Calculated properties

With HSE06 hybrid DFT, we obtain for BeTeO4 (space group I-4) a calculated band gap of 4.92 eV. With r2SCAN meta-GGA, we obtain for BaAg7Al (space group Imm2) a highest zone-centre vibrational wavenumber excluding the longitudinal-optical (LO) shift of 271 cm-1, a wavenumber of the softest optical phonon of 32 cm-1 and a ν(Ba) for oscillation in unison with its own images of 59 cm-1. In the lab, RuP4 (r, CdP4 type, P21/c) shows a band gap of 0.38 eV (powder, 300 to 500 K, thermal gap, twice the resistivity activation energy, resistivity vs temperature). With HSE06 hybrid DFT, we obtain for RuP4 (space group C2/c) a calculated min. direct gap of 2.02 eV. Calculations on a Li2Ti5N6(0001) slab (space group R-3m) with DFT (PBEsol) yield an E_surf of 0.23 J m⁻². Calculations on Sc2VMoC4 (space group P-6m2) with r2SCAN meta-GGA yield a density ρ of 5.44 g/cm³, a ΔE vs. competing phases of -29 meV atom⁻¹, a cohesive energy per atom of 6.69 eV atom⁻¹ and a D(EF) of 0.26 per eV per atom. With r2SCAN meta-GGA, we obtain for the (11-23) surface of Zr3O2 (space group R-3c) an electron work function of 3.40 eV. With optB86b-vdW, we obtain for Y2GeTe7 (space group Cmmm) a density ρ of 6.44 g/cm³, a ΔE vs. competing phases of 46 meV atom⁻¹ and a D(EF) of 0.29 per eV per atom. Calculations on PtIr2TeSe5 (space group Pnma) (temperature: 300) with Boltzmann equation in r2SCAN yield a r2SCAN BTE lattice thermal conductivity at room temperature, averaged over x, y and z of 14.58 W m⁻¹ K⁻¹, a lattice thermal conductivity along the least conductive direction at room temperature (r2SCAN) of 5.04 W m⁻¹ K⁻¹, a r2SCAN anisotropy ratio (max/min) of the lattice thermal conductivity κL at room temperature of 6.1, a mean relative phonon linewidth at room temperature (r2SCAN) of 0.3 % and a relative coherence contribution to the lattice thermal conductivity at room temperature (BTE, r2SCAN) of 1.17 %. With r2SCAN meta-GGA, we obtain for layered perovskite BaLa4Ti4O15 an electronic dielectric constant of 5.58, a frequency of the lowest-lying optic mode at the zone centre of 46 cm-1, a highest optical phonon frequency for q → 0 including the nonanalytic term of 765 cm-1 and an average polar-mode frequency ⟨ω⟩ of 107 cm-1. Calculations on Sr2Si(CN2)4 (space group I-42m) with r2SCANh yield a static εr of 9.3. Calculations on a NdNiAl4Ge2(0001) slab (space group R-3m) (spin polarisation off) with r2SCAN meta-GGA yield an E_surf of 1.50 J m⁻². With HSE06 hybrid DFT, we obtain for LiMoO2 (space group P-1) a net magnetic moment μ of 0.00 μB per atom. With an independent-particle absorption spectrum (r2SCAN, shifted to HSE06's gap), we obtain for NaScTi15O32 (space group Pmm2) (gap: HSE06, wavelength: 589, thickness: 500) a calculated optical absorption edge minus bandgap of 0.04 eV, a n(589 nm) of 2.03 and a 589 nm birefringence of 0.408. With HSE06, intrinsic part, bands filled at 300 K, we obtain for ZrPo3 (space group P21/m) a HSE06 SHC of 164 ħ/e S/cm and a σSH (HSE06, spin ∥ spin current) of 178 ħ/e S/cm. With derived from the Bethe-Salpeter equation (on r2SCAN's bands) and from G0W0 with the Bethe-Salpeter equation (from r2SCAN), we obtain for AuS3O9F3 (space group P21/c) an exciton singlet–triplet splitting normalised by the singlet energy of 15 %. With DD-r2SCANH with spin-orbit coupling, we obtain for ZnGa10Al2As2Se13 (space group Cm) a DD-r²SCANH Eg(min. direct) − Eg(fundamental) of 0.01 eV.